Simulation summary

Mn2Nb2O7 [C2/m] by GGA-PBEsol (remark: not the ground state) → formation energy per atom -2.19 eV per atom
rhombohedral Cs4PBr [R-3m, #166] by GGA-PBE → Voigt–Reuss–Hill shear modulus 3.50 GPa, VRH Young's modulus 9.09 GPa, elastic tensor component C11 13.16 GPa, elastic tensor component C12 5.78 GPa, elastic tensor component C13 4.90 GPa, elastic tensor component C33 10.59 GPa
monoclinic ordered Cd0.25Zn0.75O [Cm, #8] by SevenNet-0 (machine-learned potential) → average volume per atom 13.5 Å3/atom
monoclinic Mg2ZnCd3O6 [Cm, #8] by SevenNet-0 (machine-learned potential) → bulk modulus K 104 GPa
3C-SiC [F-43m, #216] by PET-MAD-S 1.6 (machine-learned potential) → longitudinal wave speed c_L in a polycrystal 11.61 km/s, speed of sound (shear waves, polycrystal) 7.316 km/s, Debye characteristic temperature from elastic data 1100 K [experiment: longitudinal speed of sound = 11.2 km/s (cubic), Debye temperature = 1200 K (3C, 300 K); SiC (phase not stated): transverse speed of sound = 7.485 km/s (ceramic)]
monoclinic ordered GeS0.25Se0.75 [Pm, #6], neutral germanium-on-sulfur antisite (GeS), 32 atoms per supercell by rVV10 → mean outward NN displacement Δr around the defect 0.163 Å, greatest distance moved by any host atom 0.269 Å
tetragonal Sn2GeSiO8 [I-4, #82], neutral oxygen vacancy (VO) (next to 1 Ge), 24 atoms per supercell by GGA-PBE → greatest distance moved by any host atom 0.312 Å
monoclinic HfSnS4 [C2/m, #12], 2D sheet, 1 monolayer by PBE+D3(BJ) → average nearest-neighbor distance ⟨d_NN⟩ 2.554 Å, vertical height h between the lowest and highest atoms 2.944 Å, unit-cell edge length a 3.631 Å, unit-cell edge length b 6.365 Å
orthorhombic WP2(100) surface, d_slab = 9.5 Å by PW91 → density of states within about 0.2 eV of the Fermi energy 0.583 states/eV per atom
orthorhombic LiSbF2Br2(100) surface [Pmn21, #31], d_slab = 7.8 Å by GGA-PBEsol → surface energy γ 0.09 J/m2
Ga2NP [P3m1], (11-20) surface, 3.5 Å film by GGA-PBEsol → ionization potential (IP) 5.54 eV
orthorhombic ordered Ba0.5Sr1.5S3 [Imm2, #44] by GGA-PBEsol → average volume per atom 25.2 Å3/atom
rhombohedral ordered Cs0.5Na0.5Cl(11-20) surface [R-3m, #166], d_slab = 11.1 Å by PET-MAD-S 1.6 (machine-learned potential) → surface energy γ 0.22 J/m2
Sc2YN3 [P-3m1], (10-10) surface, 8.5 Å film by GGA-PBE (remark: doubtful: it includes the strain energy of another functional's geometry) → surface energy γ 2.95 J/m2
cubic ordered Al0.25Ga0.75Sb [P-43m, #215] by PET-MAD-S 1.6 (machine-learned potential) → maximum zone-centre phonon frequency ω_max of the modelled cell 311.6 cm⁻¹, ΔE_mix vs. F-43m GaSb and F-43m AlSb 4.061 meV per atom
δ-AuSn [P63/mmc], Cd substituting for Sn, 1 in 16 by BLYP → density of states within about 0.4 eV of the Fermi energy 0.343 states/eV per atom
Al2PAs [Cm], Cd substituting for Al (site 5 of 6), 8.33% Cd by mBJ → theoretical largest gap near E_F 1.669 eV, theoretical HOMO-LUMO energy gap ΔE_HL 0.000 eV
orthorhombic NaMgF3(001) surface [Pnma, #62], d_slab = 5.4 Å by LDA → CBM depth below vacuum 2.64 eV
orthorhombic CoMgZn3O5 [Imm2, #44] by GGA-PBE → average volume per atom 10.0 Å3/atom
CsCl-type MgRh [Pm-3m], (110) surface, 13.1 Å film by GGA-PBEsol → E_vac − E_F 4.31 eV
CsCl-type RuTi(110) surface, d_slab = 6.5 Å by SevenNet-0 (machine-learned potential) → surface energy γ 1.77 J/m2
trigonal Mg3H4O5 [P-3m1, #164], bismuth-on-magnesium substitution (BiMg) (site 1 of 2), 1 out of 12 by rev-vdW-DF2 → cell spin magnetic moment 0.938 μ_B, maximum site-projected spin moment 0.276 μ_B
hexagonal AlB2(11-20) surface [P6/mmm, #191], d_slab = 7.5 Å by SevenNet-0 (machine-learned potential) → surface energy γ 1.49 J/m2
AlGa2N3 [Imm2], neutral Al vacancy, 30-atom cell by PBEsol+D3 → cell spin magnetic moment 3 μ_B, maximum site-projected spin moment 0.629 μ_B
tetragonal ordered MgS0.5Se0.5 [P-4m2, #115], tellurium-on-selenium substitution (TeSe), 1 out of 8 by LDA → theoretical largest gap near E_F 2.286 eV, theoretical HOMO-LUMO energy gap ΔE_HL 2.286 eV
Fe2Ni [P-3m1] by GGA-PBE → density of states within about 0.2 eV of the Fermi energy 1.220 states/eV per atom, average Fermi velocity 2.674 10⁵ m/s, spin polarisation near the Fermi level -67.79 %, maximum site-projected spin moment 2.545 μ_B
InGa2AlSb4 [P1], neutral Al-on-Ga antisite (site 1 of 2), 32-atom cell, from the pure elements by LDA (remark: doubtful: it includes the strain energy of another functional's geometry) → defect formation energy -0.10 eV
tetragonal NiGa2Se4(101) surface [I-42m, #121], d_slab = 9.8 Å by GGA-PBE → surface energy γ 0.38 J/m2
rhombohedral Sn2BiNbO6 [R3, #146] by LDA → directional harmonic mean hole mass ⟨1/m_h*⟩⁻¹ 0.599 mₑ
rhombohedral ordered Sc0.5Al0.5N [R-3m, #166], silicon-on-aluminum substitution (SiAl), 1 out of 8 by r²SCAN (remark: doubtful) → ΔE_sub 1.90 eV
rock-salt PbTe, indium-on-lead substitution (InPb), 1 out of 16 by r²SCAN (remark: doubtful) → cell spin magnetic moment 0.472 μ_B, maximum site-projected spin moment 0.095 μ_B
monoclinic SnGe2O6 [C2, #5] by GGA-PBEsol → average volume per atom 14.7 Å3/atom